DFT results

## orthorhombic AlCu8Si2 (space group Immm, #71)
r²SCAN results
plasma frequency: 6.09 eV
rms Fermi velocity: 8.55 ×10⁵ m/s
resistivity times mean free path: 12.1 ×10⁻¹⁶ Ω m²
lowest plasma frequency: 5.59 eV
highest plasma frequency: 6.91 eV
resistivity times mean free path along best axis: 9.53 ×10⁻¹⁶ Ω m²

## Pd6Sn2P (space group P-62m)
r²SCAN results
plasma frequency: 4.16 eV
rms Fermi velocity: 7.62 ×10⁵ m/s
resistivity times mean free path: 22.4 ×10⁻¹⁶ Ω m²
lowest plasma frequency: 3.85 eV
highest plasma frequency: 4.31 eV
resistivity times mean free path along best axis: 20.4 ×10⁻¹⁶ Ω m²

## rhombohedral BHf2In (space group R-3m, #166)
r²SCAN results
plasma frequency: 4.71 eV
rms Fermi velocity: 6.13 ×10⁵ m/s
resistivity times mean free path: 13.8 ×10⁻¹⁶ Ω m²
lowest plasma frequency: 3.30 eV
highest plasma frequency: 5.28 eV
resistivity times mean free path along best axis: 11.1 ×10⁻¹⁶ Ω m²

## Y3Cu2Ga (space group P4/mmm)
r²SCAN results
plasma frequency: 3.71 eV
rms Fermi velocity: 4.13 ×10⁵ m/s
resistivity times mean free path: 16.0 ×10⁻¹⁶ Ω m²
lowest plasma frequency: 3.34 eV
highest plasma frequency: 3.88 eV
resistivity times mean free path along best axis: 14.9 ×10⁻¹⁶ Ω m²

## Mg2Zn (space group P-62m)
r²SCAN results
plasma frequency: 5.72 eV
rms Fermi velocity: 9.31 ×10⁵ m/s
resistivity times mean free path: 15.0 ×10⁻¹⁶ Ω m²
lowest plasma frequency: 5.49 eV
highest plasma frequency: 6.14 eV
resistivity times mean free path along best axis: 13.7 ×10⁻¹⁶ Ω m²

## triclinic Au2CsORb6 (space group P1, #1)
r²SCAN results
plasma frequency: 1.38 eV
rms Fermi velocity: 2.85 ×10⁵ m/s
resistivity times mean free path: 75.7 ×10⁻¹⁶ Ω m²
lowest plasma frequency: 1.27 eV
highest plasma frequency: 1.51 eV
resistivity times mean free path along best axis: 64.5 ×10⁻¹⁶ Ω m²

## tetragonal CCo2NiSc (space group P4/mmm, #123)
r²SCAN results
plasma frequency: 3.16 eV
rms Fermi velocity: 3.65 ×10⁵ m/s
resistivity times mean free path: 20.0 ×10⁻¹⁶ Ω m²
lowest plasma frequency: 3.00 eV
highest plasma frequency: 3.23 eV
resistivity times mean free path along best axis: 17.9 ×10⁻¹⁶ Ω m²

## Th3Si2 (space group P4/mbm)
r²SCAN results
plasma frequency: 3.26 eV
rms Fermi velocity: 3.61 ×10⁵ m/s
resistivity times mean free path: 18.2 ×10⁻¹⁶ Ω m²
lowest plasma frequency: 2.68 eV
highest plasma frequency: 3.52 eV
resistivity times mean free path along best axis: 15.6 ×10⁻¹⁶ Ω m²

## monoclinic Ag2Br8NaSb (space group P2/m, #10)
r2SCAN+rVV10 results
plasma frequency: 1.40 eV
rms Fermi velocity: 2.10 ×10⁵ m/s
resistivity times mean free path: 58.4 ×10⁻¹⁶ Ω m²
lowest plasma frequency: 1.19 eV
highest plasma frequency: 1.70 eV
resistivity times mean free path along best axis: 44.5 ×10⁻¹⁶ Ω m²

## orthorhombic B2CoTa2 (space group Immm, #71)
r²SCAN results
plasma frequency: 3.06 eV
rms Fermi velocity: 3.23 ×10⁵ m/s
resistivity times mean free path: 18.0 ×10⁻¹⁶ Ω m²
lowest plasma frequency: 2.27 eV
highest plasma frequency: 3.87 eV
resistivity times mean free path along best axis: 12.0 ×10⁻¹⁶ Ω m²

## rhombohedral AuIn2S (space group R-3m, #166)
r²SCAN results
plasma frequency: 5.20 eV
rms Fermi velocity: 8.67 ×10⁵ m/s
resistivity times mean free path: 17.0 ×10⁻¹⁶ Ω m²
lowest plasma frequency: 5.04 eV
highest plasma frequency: 5.28 eV
resistivity times mean free path along best axis: 16.6 ×10⁻¹⁶ Ω m²

## tetragonal Mo2NbW (space group P4/mmm, #123)
r²SCAN results
plasma frequency: 7.45 eV
rms Fermi velocity: 8.72 ×10⁵ m/s
resistivity times mean free path: 8.09 ×10⁻¹⁶ Ω m²
lowest plasma frequency: 7.38 eV
highest plasma frequency: 7.60 eV
resistivity times mean free path along best axis: 7.79 ×10⁻¹⁶ Ω m²

## tetragonal Ga2La4O (space group I4/mmm, #139)
r²SCAN results
plasma frequency: 2.30 eV
rms Fermi velocity: 3.09 ×10⁵ m/s
resistivity times mean free path: 30.5 ×10⁻¹⁶ Ω m²
lowest plasma frequency: 2.12 eV
highest plasma frequency: 2.62 eV
resistivity times mean free path along best axis: 24.4 ×10⁻¹⁶ Ω m²

## Y8ZnP3Te4 (space group R-3m)
r2SCAN+rVV10 results
plasma frequency: 2.38 eV
rms Fermi velocity: 4.71 ×10⁵ m/s
resistivity times mean free path: 42.5 ×10⁻¹⁶ Ω m²
lowest plasma frequency: 2.35 eV
highest plasma frequency: 2.40 eV
resistivity times mean free path along best axis: 40.9 ×10⁻¹⁶ Ω m²

## tetragonal AsLa4Sn2 (space group I-42d, #122)
r²SCAN results
plasma frequency: 1.58 eV
rms Fermi velocity: 1.99 ×10⁵ m/s
resistivity times mean free path: 43.2 ×10⁻¹⁶ Ω m²
lowest plasma frequency: 1.15 eV
highest plasma frequency: 1.76 eV
resistivity times mean free path along best axis: 35.8 ×10⁻¹⁶ Ω m²

## La2Pd4Ga3Sb (space group P-4m2)
r²SCAN results
plasma frequency: 3.78 eV
rms Fermi velocity: 4.27 ×10⁵ m/s
resistivity times mean free path: 16.6 ×10⁻¹⁶ Ω m²
lowest plasma frequency: 2.21 eV
highest plasma frequency: 4.35 eV
resistivity times mean free path along best axis: 12.4 ×10⁻¹⁶ Ω m²

## Ca3Pt3In (space group Cmcm)
r²SCAN results
plasma frequency: 3.65 eV
rms Fermi velocity: 5.74 ×10⁵ m/s
resistivity times mean free path: 22.5 ×10⁻¹⁶ Ω m²
lowest plasma frequency: 2.82 eV
highest plasma frequency: 4.63 eV
resistivity times mean free path along best axis: 15.5 ×10⁻¹⁶ Ω m²

## monoclinic Au5Ta (space group C2/m, #12)
r²SCAN results
plasma frequency: 4.59 eV
rms Fermi velocity: 5.80 ×10⁵ m/s
resistivity times mean free path: 14.6 ×10⁻¹⁶ Ω m²
lowest plasma frequency: 3.28 eV
highest plasma frequency: 5.72 eV
resistivity times mean free path along best axis: 9.34 ×10⁻¹⁶ Ω m²

## orthorhombic NiS4TaV (space group Imma, #74)
r²SCAN results
plasma frequency: 1.88 eV
rms Fermi velocity: 2.86 ×10⁵ m/s
resistivity times mean free path: 43.2 ×10⁻¹⁶ Ω m²
lowest plasma frequency: 1.49 eV
highest plasma frequency: 2.37 eV
resistivity times mean free path along best axis: 30.2 ×10⁻¹⁶ Ω m²

## VPt2Zn (space group P4/mmm)
r²SCAN results
plasma frequency: 4.15 eV
rms Fermi velocity: 5.10 ×10⁵ m/s
resistivity times mean free path: 15.8 ×10⁻¹⁶ Ω m²
lowest plasma frequency: 4.15 eV
highest plasma frequency: 4.16 eV
resistivity times mean free path along best axis: 15.3 ×10⁻¹⁶ Ω m²

## La2SnSi (space group P21/m)
r²SCAN results
plasma frequency: 2.37 eV
rms Fermi velocity: 3.32 ×10⁵ m/s
resistivity times mean free path: 30.7 ×10⁻¹⁶ Ω m²
lowest plasma frequency: 1.37 eV
highest plasma frequency: 3.54 eV
resistivity times mean free path along best axis: 14.4 ×10⁻¹⁶ Ω m²

## tetragonal Ca2Cu4GeP3 (space group P-4m2, #115)
r²SCAN results
plasma frequency: 3.49 eV
rms Fermi velocity: 4.88 ×10⁵ m/s
resistivity times mean free path: 21.3 ×10⁻¹⁶ Ω m²
lowest plasma frequency: 1.86 eV
highest plasma frequency: 4.07 eV
resistivity times mean free path along best axis: 16.2 ×10⁻¹⁶ Ω m²

## cubic CuFe2Se4 (space group Fd-3m, #227)
r²SCAN results
plasma frequency: 2.47 eV
rms Fermi velocity: 2.59 ×10⁵ m/s
resistivity times mean free path: 22.5 ×10⁻¹⁶ Ω m²

## SrNiIn2 (space group Cmcm)
r²SCAN results
plasma frequency: 4.22 eV
rms Fermi velocity: 5.51 ×10⁵ m/s
resistivity times mean free path: 15.7 ×10⁻¹⁶ Ω m²
lowest plasma frequency: 3.16 eV
highest plasma frequency: 4.87 eV
resistivity times mean free path along best axis: 11.9 ×10⁻¹⁶ Ω m²